DFT results

Y2Au2ZnHg2 in P1 | DFT-PBEsol | atomic volume 21 Å3/atom
Ni4AuAl3 in P4/mmm | DFT-PBEsol | atomic volume 12 Å3/atom
full-Heusler ZrCo2Ga, (001) biaxial strain, ε = +2% | PET-OMat-S (machine-learned potential) | atomic volume 14 Å3/atom
Hf7Rh6 in R-3m | DFT-r2SCAN | atomic volume 18 Å3/atom
RuPtNi2Ge2 in P4mm | DFT-PBEsol | atomic volume 13 Å3/atom
Cd3HgSeS3 in Imm2 | DFT-r2SCAN | atomic volume 26 Å3/atom
Sb2SnTeSe4 in P1 | DFT-r2SCAN | atomic volume 37 Å3/atom
Pb6S2SeTe3 in C2/m, -0.75% biaxial strain in the (001) plane | DFT-PBEsol | atomic volume 30 Å3/atom